triclinic Ba3TeO6 (barium orthotellurate) [P-1] | DFT-HSE06 | computed lowest direct bandgap 5.22 eV | computed E_gap with SO coupling 5.20 eV | calculated density 6.38 g/cc | signed distance to the hull of all other phases (positive above) -133 meV atom⁻¹
monoclinic Ca5Mg4N6 [C2/m] | DFT-HSE06 | computed lowest direct bandgap 3.07 eV
BiRhO3 [Pnma] | DFT-HSE06 | computed lowest direct bandgap 1.98 eV
orthorhombic Cs3BiO4 [Pnma] | DFT-HSE06 | computed lowest direct bandgap 3.61 eV | computed E_gap with SO coupling 3.62 eV